{"compound": "H at the coincidence interface of Cu(111) with N-terminated WC-type TaN(0001)", "system": "one solute atom per 0.66 nm², matched at 4:3 surface cells, rotated by 30°, TaN strained by -0.6% and -0.6%", "method": "r²SCAN", "remark": "not checked against measurements; an idealized interface, with no sites tried inside the TaN; the fracture surfaces are metastable", "EFS^seg, bulk Cu interstitial site to TaN fracture surface (negative if bound) [eV]": -1.65}
{"compound": "O solute at the Σ5(210)[001] STGB in fcc Cu", "system": "1 solute atom per 0.86 nm²", "method": "r²SCAN", "remark": "not checked against measurements", "bulk-to-free-surface segregation energy of an interstitial solute in Cu, solute left as cleaved (negative ⇒ segregation favoured) [eV]": -2.09}
{"compound": "nitrogen at the coincidence-lattice interface of copper (111) with the (0001) face of β-phase Si3N4", "system": "1 solute per 0.50 nm², 9:1 surface unit cell match, twist angle 0°, Si3N4 strain -0.3% and -0.3%", "method": "r²SCAN", "remark": "not checked against measurements; an idealized interface, with no sites tried inside the Si3N4; may not be fully relaxed; the conductor would break within itself first; the fracture surfaces are metastable; includes a transfer of charge that parted faces wouldn't have", "EFS^seg, bulk Cu interstitial site to Si3N4 fracture surface (negative if bound) [eV]": -1.18}
{"compound": "C at the coincidence interface of Cu(111) with C-terminated 3C-SiC(-1-1-1)", "system": "one solute atom per 0.72 nm², matched at 13:9 surface cells, rotated by 13.9°, SiC strained by -1.4% and -1.4%", "method": "r²SCAN", "remark": "not checked against measurements; an idealized interface, with no sites tried inside the SiC", "bulk-to-free-surface segregation energy of an interstitial solute in copper, onto the Cu fracture surface (negative ⇒ segregation favoured) [eV]": -0.30}